DFT results

Q: What does PBEsol give for Te-site Se in MoCu₃Te₄ [P4̄3m] (1 out of 16)?
A: The density of states within about 0.4 eV of the Fermi energy is 0.660 states/eV per atom.

Q: What does EV93 give for a neutral Pd-on-Pt antisite in PtPd₂Ni₅ [Pmm2] (supercell size: 32 atoms)?
A: The density of states within about 0.4 eV of the Fermi energy is 1.376 states/eV per atom, the spin polarization P close to the Fermi level is -66.22 %, the net spin magnetisation per cell is 18.73 Bohr magnetons and the highest spin magnetic moment among all atomic sites is 0.825 Bohr magnetons.

Q: What does TM give for a neutral Al vacancy in LaZnAl [C2/m] (24-atom cell)?
A: The density of states within about 0.4 eV of the Fermi energy is 0.673 states/eV per atom.

Task: estimate the optB86b-vdW result for Ni-site Pt (5-fold site) in Sr₂CuNi₃Sb₄ [C222] (1 out of 9).
Answer: density of states within about 0.4 eV of the Fermi energy 0.478 states/eV per atom